Simulation summary

Task: estimate the PBEsol result for t-phase HfO2 (P42/nmc) with 3.12% Sr (cation-site basis) and 1.56% compensating O vacancies (O-site basis) (stress-free, Hf31SrO63 SQS supercell, one configuration) (remark: not checked against measurements; the tetragonal cell is distorted, and is tetragonal only on average).
Answer: shortest edge of the pseudocubic cell 5.081 Å, middle edge of the pseudocubic cell 5.085 Å and longest edge of the pseudocubic cell 5.167 Å

Task: estimate the B2GP-PLYP-D3(BJ)//ωB97X-D3(BJ) result for gaseous BH2I (name: iodoborane).
Answer: vertical ionization energy 9.84 eV and adiabatic ionization energy 9.77 eV

Q: What does PBE0-D3(BJ)//ωB97X-D3(BJ) give for the gas-phase dissociative electron attachment e⁻ + MoF4(NH2) → MoF4⁻ + NH2 (remark: not checked against measurements)?
A: The thermochemical threshold energy at 0 K is 0.62 eV.

Q: What does TASK give for oxygen vacancy near the a-SiO2/a-InGaZnO4 interface (model 2) (2-coordinated site (all Si) in amorphous SiO2, 5.7 Å away from interface 2) (remark: one site in one model; a metastable level in HSE06; not converged with the cell's size; the same calculation in HSE06 missed its lab check)?
A: The transition level above valence band of amorphous InGaZnO4 (+2/+1) is 1.65 eV and the transition level above valence band of amorphous InGaZnO4 (+1/0) is 2.19 eV.

Q: What does r2SCAN ΔSCF on r2SCAN+rVV10 geometries give for a surface Ru atom (bonded to 9 Ru, and to C and Si of the adsorbate; 0.1 Å above the adsorbate-free surface's top heavy atom) beside reacted SiMe3Cl (split into C3H9Si (on Ru) and Cl (on Ru)) on clean Ru(0001) (areal coverage of 0.99 per square nanometer) (remark: its lab check passed, but had no case like this; other products may be lower)?
A: The core-level Ru 3d5/2 binding energy (from the Fermi level, calibrated to one measured line) is 279.73 eV, the core-level Ru 3d5/2 binding-energy shift (relative to the substrate's own line) is -0.27 eV, the initial-state part of the Ru 3d5/2 shift (relative to the substrate's own line) is -0.22 eV and the final-state (screening) part of the Ru 3d5/2 shift (relative to the substrate's own line) is -0.05 eV.

Q: What does transition-state theory on optB88-vdW//r2SCAN+rVV10 (no better than guessing on published processes) give for the initial uptake of MoCl5 after the inhibitor ethanol (100 Pa; a layer with a one-molecule gap in each cell wherever it stays) on bare TiN(100) versus amorphous SiO2 with 4.1 OH per nm² (precursor at 10 Pa) (remark: r2SCAN+rVV10 missed its lab check on sticking probabilities; first steps on ideal surfaces, not a film's selectivity; one patch of a glass that a learned potential made; the slab has a lower form; this approach missed its lab check on selectivity; uptake on TiN(100) is rough)?
A: The log10 of the uptake rate on TiN(100) over that on SiO2 (250 °C) is 0.0.

Task: estimate the r2SCAN+rVV10 result for an N atom (in C6H18N3Si; bonded to 2 C and Si, and to Al of the surface; one of 2 alike) of reacted SiH(NMe2)3 (split into C6H18N3Si (on Al and Ni) and H (on Ni)) on bare NiAl(110) (coverage 1.08 per nm²) (remark: other products may be lower).
Answer: shortest bond length N-C 1.47 Å, longest bond length N-C 1.48 Å, bond length N-Si 1.88 Å, bond length N-Al (to the surface) 2.14 Å and height above the adsorbate-free surface's top heavy atom 2.3 Å

Task: estimate the r2SCAN (VASP) result for Se_N at the (111) intrinsic stacking fault in cubic AlN (space group #216) (charge state +1).
Answer: Bader charge of Se (on the site nearest the fault plane) -1.6 e, shortest Se-Al distance (on the site nearest the fault plane) 2.270 Å, displacement of Se off its site (on the site nearest the fault plane) 0.03 Å, Bader charge of Se (far from the fault) -1.6 e, shortest Se-Al distance (far from the fault) 2.267 Å and displacement of Se off its site (far from the fault) 0.02 Å

Q: What does RPBE//rev-vdW-DF2 give for COOH* → CO* + OH* on Si-terminated Mo3Si(110) (remark: the saddle is mainly another motion than the bond's breaking)?
A: The activation barrier from the adsorbed reactant is 0.51 eV.

Task: estimate the r2SCAN+rVV10 result for the TiN/o-Hf0.5Zr0.5O2/TiN stack in short circuit ((001)-oriented Pca2_1 film, Ti-terminated (111) electrodes) (8 cation planes thick, ordered alloy, rock-salt TiN strained to fit the film, abrupt single-domain model, polarization counted from cubic fluorite, polarized from bottom to top, with one O vacancy between cation planes 7 and 8 from the bottom, on a site that is threefold in the bulk, one per 79 Å², neutral cell) (remark: not checked against measurements; the film became distorted at an interface).
Answer: vacancy formation energy (relative to O2 at 0 K, uncorrected) 5.88 eV, number of electrons that the defect gives the bottom electrode's own atoms (Bader) -0.03 and number of electrons that the defect gives the top electrode's own atoms (Bader) -0.14

Task: estimate the HSE06 result for O vacancy with added N near the amorphous Al2O3/amorphous InGa3Zn2O8 interface (in the amorphous Al2O3, 1.2 Å away from interface 1) (remark: one site in one model; a nearby site is lower; a lower state of another sort isn't counted; includes a wider rearrangement of the stack; a lower structure may be missing; not checked against measurements).
Answer: passivation reaction energy (negative if exothermic) exchanging atoms with N2 molecules (Fermi level at mid-gap of amorphous InGa3Zn2O8) 2.62 eV and passivation reaction energy (negative if exothermic) from NH3, releasing 3/2 H2 (Fermi level at mid-gap of amorphous InGa3Zn2O8) 3.74 eV

Q: What does r2SCAN+rVV10 give for the reaction O-H* + TaCl5 → O-TaCl4* + HCl on a-SiO2 (4.1 OH/nm²) (1.45 nm² surface unit cell) (remark: this method missed its lab check on barriers; a lower path may exist; one patch of a glass that a learned potential made; the saddle may be that of another motion; the slab has a lower form)?
A: The activation barrier (from the adsorbed state) is 0.80 eV and the transition-state energy (relative to the separated reactants) is -0.42 eV.

Task: estimate the HSE06+D3(BJ)//r2SCAN+rVV10 result for Ni_6 cluster on hydroxylated α-Al2O3(0001) with 15.3 bridging OH groups per nm² (lowest-energy isomer identified, without surface reaction) (remark: the same calculation in r2SCAN+rVV10 missed its lab check; the flat form isn't level).
Answer: binding energy per atom against isolated adatoms (positive if bound) 1.24 eV, binding energy per atom against free atoms (positive if bound) 2.26 eV and energy to split into adsorbed clusters of 4 and 2 atoms 2.62 eV

Task: estimate the HSE06 on r2SCAN geometries result for an O atom (bonded to 2 In, 1 Ga and 1 Zn; 2.57 Å from the defect) at an O vacancy holding two H (charge +2; as one H on metal and a hydroxyl; the missing O was bonded to 3 In and 1 Zn; nearest metals Zn at 1.7 Å, In at 2.2 Å, In at 2.3 Å, In at 2.5 Å and Zn at 3.0 Å) in amorphous form of InGaZnO4 (remark: such values missed their lab check; a learned potential made the glass).
Answer: quadrupole coupling C_Q of ¹⁷O 3.98 MHz

Q: What does r2SCAN+rVV10 give for the reaction SiMe2(tBu)(NMe2) → SiMe2(tBu)* + NMe2* (SiMe2(tBu)(NMe2) = (tert-butyl)(dimethylamino)dimethylsilane) on bare (100) face of TiN (1.16 nm² surface unit cell)?
A: The Bader charge of the reacting Ti atom at the transition state is 1.97 e, the Bader charge of the reacting Si atom at the transition state is 2.13 e and the Bader charge of the reacting N atom at the transition state is -1.13 e.

Task: estimate the HSE06 on r2SCAN+rVV10 geometries result for ZrO2 (polar orthorhombic Pca2₁) doped with Sr on 3.12% of the cation sublattice and charge-balanced by vacancies on 1.56% of O sites ((001) film, -2% biaxial strain, Zr31SrO63 SQS cell, homogeneous polarization switching via the tetragonal phase).
Answer: calculated band gap (at the transition state) 5.28 eV

Q: What does LC-ωPBE-D3(BJ)/SMD//B3LYP-D4 give for the splitting of the silicon–hydrogen bond of Si(GeH3)2(OH)–H (a cluster mimicking SiGe) by HF dissolved in water (3 extra explicit H2O, [etchant] = 1 M, associative pathway) (remark: this method missed its lab check)?
A: The Gibbs energy barrier at 25 °C (largest rise from the reactants or any minimum reached first) is 72.2 kJ/mol and the log10 of the Eyring rate per bond in s⁻¹ (25 °C, 1 mol/L of etchant) is 0.1.

Q: What does dielectric-dependent range-separated hybrid r2SCAN give for a missing S atom in free-standing puckered monolayer SnS?
A: The most stable charge with Fermi level in mid gap is 0.00 e, the highest stable charge is 2 e and the lowest stable charge is -2 e.

Q: What does r2SCAN give for a Si dangling bond (backed by three Si, a centre of the Pb family) near the interface of HfO2/SiO2 bilayer on Si(110) (0.7 Å into the Si from interface 1, the upper (110) face of Si against SiO2, total charge 0, reaction: Si• + H2 → Si-H + H) (remark: one path at one site in one model; a doubtful saddle; no saddle lies above both ends; the same calculation in HSE06 missed its lab check)?
A: The forward barrier is 1.04 eV.

Q: What does HSE06 on r2SCAN geometries give for an O atom (bonded to 1 In and 3 Zn; 3.23 Å from the defect) at an O vacancy (charge 0; the missing O was bonded to 1 In and 3 Zn; nearest metals Zn at 1.7 Å, In at 1.9 Å, Zn at 2.1 Å, Zn at 2.4 Å and Zn at 3.2 Å) in amorphous In-Zn oxide (In:Zn = 1:3) (remark: such values missed their lab check; a learned potential made the glass; it may ionize in a larger cell; the sign means little, as η is near 1)?
A: The quadrupole coupling C_Q of ¹⁷O is 1.62 MHz.

Task: estimate the r2SCAN-D4//PBE0-D3(BJ) result for the gas-phase reaction RhHBr2 → RhBr + HBr (remark: not checked against measurements; the saddle lies below the separated products; the functionals disagree widely; a ground state's spin is unsure; the program warned about an electronic state; the products need a change of spin).
Answer: activation enthalpy at 298 K (one step) 130.3 kJ/mol

Q: What does RPBE//rev-vdW-DF2 give for *SiHCl3 → *SiCl3 + *H over Mo(110) (remark: it probably has a faster way to split; the saddle is mainly another motion than the bond's breaking; the top lies below the separated reactants or products)?
A: The energy of the transition state relative to the gas-phase reactant is 0.38 eV.

Q: What does rev-vdW-DF2 give for an adlayer of acac on the Co/Si-terminated CoSi2(110) surface (1.62 nm² cell, acac: acetylacetonate) (remark: the surface itself rearranges)?
A: The work function (4.9 per nm²) is 3.58 eV and the mean Bader charge per adsorbate (4.9 per nm²) is -0.87 e.

Q: What does RPBE on rescaled rev-vdW-DF2 geometries give for Al in place of one Mo atom 5.0 Å below the Si-terminated tetragonal MoSi2(112) surface (remark: the same calculation in rev-vdW-DF2 missed its lab check on pure metals)?
A: The substitution energy (Al taken from solid Al, Mo returned to solid Mo) is 2.78 eV.

Task: estimate the ωB97M(2)//PBE0-D3(BJ) result for the gas-phase reaction W(NtBu)2(NH2)2 → W(NtBu)2(NH2) + NH2 (remark: not checked against measurements).
Answer: bond dissociation enthalpy at 298 K 401.3 kJ/mol

Task: estimate the PBEsol on rescaled r2SCAN geometries result for decohesion at a (111) layer of interstitial hydrogen atoms in cubic Cu (space group #225) (H coverage 6.03 atoms nm⁻² or 1 per 3 primitive 1×1 cells, no net cell charge, cleavage through a 2.06 Å interlayer gap) (remark: not checked against measurements).
Answer: change in the rigid work of separation per H atom (from the pure crystal's) -0.57 eV, peak traction (in rigid separation, estimated at r2SCAN's peak opening) 21.2 GPa and relative change in the peak traction (from the pure crystal's, estimated at r2SCAN's peak opening) -10.5 %

Q: What does r2SCAN+rVV10 give for initially bare a-HfO2 with 5.0 HCl adsorbed per nm² (surface unit cell of 1.20 nm²) (remark: a rebuilt layer, which a real surface needn't reach; from a provisional projection; one patch of a glass that a learned potential made)?
A: The mean H-O ICOHP (added H bonded to 1 O) is -9.11 eV and the mean H-O bond order ICOBI (added H bonded to 1 O) is 0.75.

Task: estimate the r2SCAN result for N substituting for O, with F added, near the a-Al2O3/a-InGaZnO4 interface (in the amorphous InGaZnO4, 2.5 Å away from interface 1) (remark: one site in one model; includes a wider rearrangement of the stack; its depth differs with its charge; not checked against measurements).
Answer: binding energy (positive if bound) relative to interstitial F 6.3 Å into the amorphous InGaZnO4 (Fermi level at the VBM of amorphous InGaZnO4) -0.60 eV and binding energy (positive if bound) relative to interstitial F 6.3 Å into the amorphous InGaZnO4 (Fermi level at mid-gap of amorphous InGaZnO4) 0.62 eV

Task: estimate the rev-vdW-DF2 result for Al(acac)Cl2 adsorbed on Al-terminated θ-CuAl2(001) (acac: acetylacetonate) (remark: this method missed its lab check; an adsorbate has partly split).
Answer: adsorption energy (negative if bound) -2.04 eV and formation energy (against Al(s), CH4(g), H2O(g), HCl(g) and H2(g)) -0.94 eV

Q: What does r2SCAN+rVV10 give for originally adsorbate-free Si(100) with buckled dimer rows in p(2×2) order, with 1.7 Cl nm⁻² added by adsorption (surface unit cell of 1.18 nm²)?
A: The mean Bader charge (added Cl bonded to 1 Si) is -0.78 e and the mean Cl-Si bond length (added Cl bonded to 1 Si) is 2.071 Å.

Q: What does HSE06 on r2SCAN geometries give for an O atom (neighbours Ga at 1.85 Å (which has 4 O), Ga at 1.90 Å (3 O), Ga at 1.93 Å (4 O); 2.2 Å from the defect) at an O vacancy (charge 0; the missing O was bonded to 4 Ga; nearest metals Ga at 1.8 Å, Ga at 2.1 Å, Ga at 2.3 Å, Ga at 2.3 Å and Ga at 3.2 Å) in non-crystalline In-Ga oxide of metal composition In:Ga = 1:2 (remark: such values missed their lab check; a learned potential made the glass)?
A: The quadrupole coupling C_Q of ¹⁷O is 5.94 MHz and the field-gradient asymmetry η is 0.45.

Q: What does rev-vdW-DF2 give for Ni in place of one Rh atom 0.2 Å below the Al/Rh-terminated RhAl(110) surface?
A: The height of Ni above the clean surface's top atoms is -0.26 Å, the displacement of Ni from the lattice site is 0.07 Å, the distance from Ni to the nearest Al is 2.44 Å, the distance from Ni to the nearest Rh is 2.88 Å, the Bader charge of Ni is -1.06 e and the largest displacement of a host atom is 0.04 Å.